* Li2Ru4Ga3 (space group I4/mmm): r2SCAN+rVV10 net moment 0.00 μB per atom
* scandium tungsten nitride (ScWN3) (space group I4/m): r2SCAN net moment 0.00 μB per atom
* Th5Be4Ga2Ge2Si3 (space group Cmcm): r2SCAN net moment 0.00 μB per atom
* Li3SbTe3 (space group P213): r2SCAN+D4 net moment 0.00 μB per atom
* Ca5Au2Sb (space group I4/mcm): r2SCAN net moment 0.05 μB per atom
* 2H-WSeS (space group P63mc): optB86b-vdW net moment 0.00 μB per atom
* strontium copper silicide (SrCu9Si4) (space group I4/mcm): r2SCAN net moment 0.00 μB per atom
* KSr2YPtZn3 (space group P3m1): r2SCAN+rVV10 net moment 0.00 μB per atom
* ordered Ni2Sn0.125Si0.875O4 (space group P-43m): r2SCAN+U net moment 0.00 μB per atom
* magnesium thallium tin arsenide (Mg2TlSn2As5) (space group C222): r2SCAN+rVV10 net moment 0.00 μB per atom
* IrSn2 intermetallic (space group Cmce): r2SCAN net moment 0.00 μB per atom
* tantalum nickel telluride (TaNi2Te3) (space group P21/m): r2SCAN+rVV10 net moment 0.00 μB per atom